DFT results

1. hexagonal Cu3Ag (P6_3/mmc): MACE-MPA-0 (machine-learned potential) formation energy 0.08 eV per atom